{"formula": "orthorhombic Cd4Se3S", "sg": "Pmn2_1, No. 31", "xc": "AMSET without the carriers' screening of phonons (r2SCAN's bands fitted to HSE06's, with spin-orbit coupling)", "POP share of the total electron scattering rate at 900 K (pure crystal) [%]": 95, "AMSET n-type PF_best/PF_worst at 900 K and the optimal doping for the best axis": 1.1, "maximum n-type power factor along the best axis at 900 K (AMSET) [μW/(cm K²)]": 4.5, "σ (AMSET, n_e = 10¹⁹ cm⁻³, T = 900 K) [S/cm]": 104, "electron drift mobility μ computed using AMSET at a carrier density of 10¹⁹ cm⁻³ and 900 K [cm²/Vs]": 65}
{"formula": "monoclinic SrW2O6", "sg": "C2/m, No. 12", "xc": "AMSET without the carriers' screening of phonons (r2SCAN's bands fitted to HSE06's, with spin-orbit coupling)", "POP share of the total electron scattering rate at 900 K (pure crystal) [%]": 94, "AMSET n-type PF_best/PF_worst at 900 K and the optimal doping for the best axis": 12.5, "maximum n-type power factor along the best axis at 900 K (AMSET) [μW/(cm K²)]": 3.7, "σ (AMSET, n_e = 10¹⁹ cm⁻³, T = 900 K) [S/cm]": 0.00, "electron drift mobility μ computed using AMSET at a carrier density of 10¹⁹ cm⁻³ and 900 K [cm²/Vs]": 0.0}
{"formula": "Tl2Cu2ZrTe4", "sg": "C222", "xc": "AMSET without the carriers' screening of phonons (r2SCAN's bands fitted to HSE06's, with spin-orbit coupling)", "POP share of the total electron scattering rate at 900 K (pure crystal) [%]": 97, "AMSET n-type PF_best/PF_worst at 900 K and the optimal doping for the best axis": 1.8, "maximum n-type power factor along the best axis at 900 K (AMSET) [μW/(cm K²)]": 9.0, "σ (AMSET, n_e = 10¹⁹ cm⁻³, T = 900 K) [S/cm]": 11, "electron drift mobility μ computed using AMSET at a carrier density of 10¹⁹ cm⁻³ and 900 K [cm²/Vs]": 7}
{"formula": "monoclinic Mg2CdSe3", "sg": "Cc, No. 9", "xc": "AMSET without the carriers' screening of phonons (r2SCAN's bands fitted to HSE06's, with spin-orbit coupling)", "POP share of the total electron scattering rate at 900 K (pure crystal) [%]": 97, "AMSET n-type PF_best/PF_worst at 900 K and the optimal doping for the best axis": 1.0, "maximum n-type power factor along the best axis at 900 K (AMSET) [μW/(cm K²)]": 3.9, "σ (AMSET, n_e = 10¹⁹ cm⁻³, T = 900 K) [S/cm]": 55, "electron drift mobility μ computed using AMSET at a carrier density of 10¹⁹ cm⁻³ and 900 K [cm²/Vs]": 34}
{"formula": "hexagonal BaSnGe3O9", "sg": "P-6c2, No. 188", "xc": "AMSET without the carriers' screening of phonons (r2SCAN's bands fitted to HSE06's, with spin-orbit coupling)", "POP share of the total electron scattering rate at 900 K (pure crystal) [%]": 99, "AMSET n-type PF_best/PF_worst at 900 K and the optimal doping for the best axis": 1.5, "maximum n-type power factor along the best axis at 900 K (AMSET) [μW/(cm K²)]": 2.5, "σ (AMSET, n_e = 10¹⁹ cm⁻³, T = 900 K) [S/cm]": 9, "electron drift mobility μ computed using AMSET at a carrier density of 10¹⁹ cm⁻³ and 900 K [cm²/Vs]": 6}
{"formula": "orthorhombic Mg2InSbN4", "sg": "Pmn2_1, No. 31", "xc": "AMSET without the carriers' screening of phonons (r2SCAN's bands fitted to HSE06's, with spin-orbit coupling)", "POP share of the total electron scattering rate at 900 K (pure crystal) [%]": 93, "AMSET n-type PF_best/PF_worst at 900 K and the optimal doping for the best axis": 1.2, "maximum n-type power factor along the best axis at 900 K (AMSET) [μW/(cm K²)]": 5.1, "σ (AMSET, n_e = 10¹⁹ cm⁻³, T = 900 K) [S/cm]": 79, "electron drift mobility μ computed using AMSET at a carrier density of 10¹⁹ cm⁻³ and 900 K [cm²/Vs]": 49}
{"formula": "tetragonal GaAlSb2", "sg": "I-42d, No. 122", "case": "temperature: 900, bands: hse06, carriers: electrons, doping: 19", "xc": "AMSET without the carriers' screening of phonons (r2SCAN's bands fitted to HSE06's, with spin-orbit coupling)", "POP share of the total electron scattering rate at 900 K (pure crystal) [%]": 53, "polar optical phonon scattering rate of electrons in the pure crystal at 900 K [per ps]": 23.9, "σ (AMSET, n_e = 10¹⁹ cm⁻³, T = 900 K) [S/cm]": 190, "AMSET-predicted Seebeck coefficient α at 900 K for 10¹⁹ cm⁻³ electron doping [uV/K]": -429}
{"formula": "Zn4SeS3", "sg": "R3m", "xc": "AMSET without the carriers' screening of phonons (r2SCAN's bands fitted to HSE06's, with spin-orbit coupling)", "POP share of the total electron scattering rate at 900 K (pure crystal) [%]": 95, "AMSET n-type PF_best/PF_worst at 900 K and the optimal doping for the best axis": 1.0, "maximum n-type power factor along the best axis at 900 K (AMSET) [μW/(cm K²)]": 4.6, "σ (AMSET, n_e = 10¹⁹ cm⁻³, T = 900 K) [S/cm]": 70, "electron drift mobility μ computed using AMSET at a carrier density of 10¹⁹ cm⁻³ and 900 K [cm²/Vs]": 43}
{"formula": "chalcopyrite magnesium germanium phosphide", "xc": "AMSET without the carriers' screening of phonons (r2SCAN's bands fitted to HSE06's, with spin-orbit coupling)", "POP share of the total electron scattering rate at 900 K (pure crystal) [%]": 92, "AMSET n-type PF_best/PF_worst at 900 K and the optimal doping for the best axis": 1.3, "maximum n-type power factor along the best axis at 900 K (AMSET) [μW/(cm K²)]": 41.6, "σ (AMSET, n_e = 10¹⁹ cm⁻³, T = 900 K) [S/cm]": 69, "electron drift mobility μ computed using AMSET at a carrier density of 10¹⁹ cm⁻³ and 900 K [cm²/Vs]": 43}
{"formula": "monoclinic PbCu2O2", "sg": "C2/c, No. 15", "xc": "AMSET without the carriers' screening of phonons (r2SCAN's bands fitted to HSE06's, with spin-orbit coupling)", "POP share of the total electron scattering rate at 900 K (pure crystal) [%]": 98, "AMSET n-type PF_best/PF_worst at 900 K and the optimal doping for the best axis": 2.1, "maximum n-type power factor along the best axis at 900 K (AMSET) [μW/(cm K²)]": 5.9, "σ (AMSET, n_e = 10¹⁹ cm⁻³, T = 900 K) [S/cm]": 18, "electron drift mobility μ computed using AMSET at a carrier density of 10¹⁹ cm⁻³ and 900 K [cm²/Vs]": 11}
{"formula": "alpha-zinc pyrovanadate", "xc": "AMSET without the carriers' screening of phonons (r2SCAN's bands fitted to HSE06's, with spin-orbit coupling)", "POP share of the total electron scattering rate at 900 K (pure crystal) [%]": 99, "AMSET n-type PF_best/PF_worst at 900 K and the optimal doping for the best axis": 4.3, "maximum n-type power factor along the best axis at 900 K (AMSET) [μW/(cm K²)]": 2.5, "σ (AMSET, n_e = 10¹⁹ cm⁻³, T = 900 K) [S/cm]": 1, "electron drift mobility μ computed using AMSET at a carrier density of 10¹⁹ cm⁻³ and 900 K [cm²/Vs]": 1}
{"formula": "Mg4TeSe3", "sg": "R3m", "xc": "AMSET without the carriers' screening of phonons (r2SCAN's bands fitted to HSE06's, with spin-orbit coupling)", "POP share of the total electron scattering rate at 900 K (pure crystal) [%]": 96, "AMSET n-type PF_best/PF_worst at 900 K and the optimal doping for the best axis": 1.1, "maximum n-type power factor along the best axis at 900 K (AMSET) [μW/(cm K²)]": 4.0, "σ (AMSET, n_e = 10¹⁹ cm⁻³, T = 900 K) [S/cm]": 51, "electron drift mobility μ computed using AMSET at a carrier density of 10¹⁹ cm⁻³ and 900 K [cm²/Vs]": 32}
{"formula": "tetragonal MgZnS2", "sg": "P-4m2, No. 115", "xc": "AMSET without the carriers' screening of phonons (r2SCAN's bands fitted to HSE06's, with spin-orbit coupling)", "POP share of the total electron scattering rate at 900 K (pure crystal) [%]": 96, "AMSET n-type PF_best/PF_worst at 900 K and the optimal doping for the best axis": 1.0, "maximum n-type power factor along the best axis at 900 K (AMSET) [μW/(cm K²)]": 3.9, "σ (AMSET, n_e = 10¹⁹ cm⁻³, T = 900 K) [S/cm]": 43, "electron drift mobility μ computed using AMSET at a carrier density of 10¹⁹ cm⁻³ and 900 K [cm²/Vs]": 27}
{"formula": "orthorhombic Tl2Cu2SnS4", "sg": "Ibam, No. 72", "xc": "AMSET without the carriers' screening of phonons (r2SCAN's bands fitted to HSE06's, with spin-orbit coupling)", "POP share of the total electron scattering rate at 900 K (pure crystal) [%]": 99, "AMSET n-type PF_best/PF_worst at 900 K and the optimal doping for the best axis": 2.9, "maximum n-type power factor along the best axis at 900 K (AMSET) [μW/(cm K²)]": 4.7, "σ (AMSET, n_e = 10¹⁹ cm⁻³, T = 900 K) [S/cm]": 14, "electron drift mobility μ computed using AMSET at a carrier density of 10¹⁹ cm⁻³ and 900 K [cm²/Vs]": 9}
{"formula": "monoclinic CsIn5S8", "sg": "C2/m, No. 12", "xc": "AMSET without the carriers' screening of phonons (r2SCAN's bands fitted to HSE06's, with spin-orbit coupling)", "POP share of the total electron scattering rate at 900 K (pure crystal) [%]": 97, "AMSET n-type PF_best/PF_worst at 900 K and the optimal doping for the best axis": 3.4, "maximum n-type power factor along the best axis at 900 K (AMSET) [μW/(cm K²)]": 6.5, "σ (AMSET, n_e = 10¹⁹ cm⁻³, T = 900 K) [S/cm]": 16, "electron drift mobility μ computed using AMSET at a carrier density of 10¹⁹ cm⁻³ and 900 K [cm²/Vs]": 10}
{"formula": "orthorhombic ZrSnO4", "sg": "Cmmm, No. 65", "xc": "AMSET without the carriers' screening of phonons (r2SCAN's bands fitted to HSE06's, with spin-orbit coupling)", "POP share of the total electron scattering rate at 900 K (pure crystal) [%]": 99, "AMSET n-type PF_best/PF_worst at 900 K and the optimal doping for the best axis": 2.2, "maximum n-type power factor along the best axis at 900 K (AMSET) [μW/(cm K²)]": 3.0, "σ (AMSET, n_e = 10¹⁹ cm⁻³, T = 900 K) [S/cm]": 16, "electron drift mobility μ computed using AMSET at a carrier density of 10¹⁹ cm⁻³ and 900 K [cm²/Vs]": 10}
{"formula": "Be2SnSiAs4", "sg": "I-4", "xc": "AMSET without the carriers' screening of phonons (r2SCAN's bands fitted to HSE06's, with spin-orbit coupling)", "POP share of the total electron scattering rate at 900 K (pure crystal) [%]": 95, "AMSET n-type PF_best/PF_worst at 900 K and the optimal doping for the best axis": 1.3, "maximum n-type power factor along the best axis at 900 K (AMSET) [μW/(cm K²)]": 71.9, "σ (AMSET, n_e = 10¹⁹ cm⁻³, T = 900 K) [S/cm]": 101, "electron drift mobility μ computed using AMSET at a carrier density of 10¹⁹ cm⁻³ and 900 K [cm²/Vs]": 63}
{"formula": "BiScO4", "sg": "P2/c", "xc": "AMSET without the carriers' screening of phonons (r2SCAN's bands fitted to HSE06's, with spin-orbit coupling)", "POP share of the total electron scattering rate at 900 K (pure crystal) [%]": 98, "AMSET n-type PF_best/PF_worst at 900 K and the optimal doping for the best axis": 2.8, "maximum n-type power factor along the best axis at 900 K (AMSET) [μW/(cm K²)]": 4.9, "σ (AMSET, n_e = 10¹⁹ cm⁻³, T = 900 K) [S/cm]": 13, "electron drift mobility μ computed using AMSET at a carrier density of 10¹⁹ cm⁻³ and 900 K [cm²/Vs]": 8}
{"formula": "monoclinic Mo2SbAs3O12", "sg": "Pm, No. 6", "xc": "AMSET without the carriers' screening of phonons (r2SCAN's bands fitted to HSE06's, with spin-orbit coupling)", "POP share of the total electron scattering rate at 900 K (pure crystal) [%]": 67, "AMSET n-type PF_best/PF_worst at 900 K and the optimal doping for the best axis": 146.7, "maximum n-type power factor along the best axis at 900 K (AMSET) [μW/(cm K²)]": 3.7, "σ (AMSET, n_e = 10¹⁹ cm⁻³, T = 900 K) [S/cm]": 2, "electron drift mobility μ computed using AMSET at a carrier density of 10¹⁹ cm⁻³ and 900 K [cm²/Vs]": 1}
{"formula": "trigonal Bi2Mg4O9", "sg": "P-3c1, No. 165", "xc": "AMSET without the carriers' screening of phonons (r2SCAN's bands fitted to HSE06's, with spin-orbit coupling)", "POP share of the total electron scattering rate at 900 K (pure crystal) [%]": 99, "AMSET n-type PF_best/PF_worst at 900 K and the optimal doping for the best axis": 1.1, "maximum n-type power factor along the best axis at 900 K (AMSET) [μW/(cm K²)]": 2.9, "σ (AMSET, n_e = 10¹⁹ cm⁻³, T = 900 K) [S/cm]": 20, "electron drift mobility μ computed using AMSET at a carrier density of 10¹⁹ cm⁻³ and 900 K [cm²/Vs]": 12}
{"formula": "orthorhombic ScInSe3", "sg": "Cmc2_1, No. 36", "xc": "AMSET without the carriers' screening of phonons (r2SCAN's bands fitted to HSE06's, with spin-orbit coupling)", "POP share of the total electron scattering rate at 900 K (pure crystal) [%]": 92, "AMSET n-type PF_best/PF_worst at 900 K and the optimal doping for the best axis": 35.1, "maximum n-type power factor along the best axis at 900 K (AMSET) [μW/(cm K²)]": 24.3, "σ (AMSET, n_e = 10¹⁹ cm⁻³, T = 900 K) [S/cm]": 11, "electron drift mobility μ computed using AMSET at a carrier density of 10¹⁹ cm⁻³ and 900 K [cm²/Vs]": 7}
{"formula": "tetragonal Mg2SeS", "sg": "P-4m2, No. 115", "xc": "AMSET without the carriers' screening of phonons (r2SCAN's bands fitted to HSE06's, with spin-orbit coupling)", "POP share of the total electron scattering rate at 900 K (pure crystal) [%]": 97, "AMSET n-type PF_best/PF_worst at 900 K and the optimal doping for the best axis": 1.2, "maximum n-type power factor along the best axis at 900 K (AMSET) [μW/(cm K²)]": 4.5, "σ (AMSET, n_e = 10¹⁹ cm⁻³, T = 900 K) [S/cm]": 34, "electron drift mobility μ computed using AMSET at a carrier density of 10¹⁹ cm⁻³ and 900 K [cm²/Vs]": 21}
{"formula": "triclinic Cu2Cd3(PO4)4", "sg": "P1, No. 1", "xc": "AMSET without the carriers' screening of phonons (r2SCAN's bands fitted to HSE06's, with spin-orbit coupling)", "POP share of the total electron scattering rate at 900 K (pure crystal) [%]": 92, "AMSET n-type PF_best/PF_worst at 900 K and the optimal doping for the best axis": 23.5, "maximum n-type power factor along the best axis at 900 K (AMSET) [μW/(cm K²)]": 0.4, "σ (AMSET, n_e = 10¹⁹ cm⁻³, T = 900 K) [S/cm]": 0.00, "electron drift mobility μ computed using AMSET at a carrier density of 10¹⁹ cm⁻³ and 900 K [cm²/Vs]": 0.0}
{"formula": "ZnInGaO4", "sg": "R3m", "xc": "AMSET without the carriers' screening of phonons (r2SCAN's bands fitted to HSE06's, with spin-orbit coupling)", "POP share of the total electron scattering rate at 900 K (pure crystal) [%]": 98, "AMSET n-type PF_best/PF_worst at 900 K and the optimal doping for the best axis": 1.0, "maximum n-type power factor along the best axis at 900 K (AMSET) [μW/(cm K²)]": 2.9, "σ (AMSET, n_e = 10¹⁹ cm⁻³, T = 900 K) [S/cm]": 33, "electron drift mobility μ computed using AMSET at a carrier density of 10¹⁹ cm⁻³ and 900 K [cm²/Vs]": 20}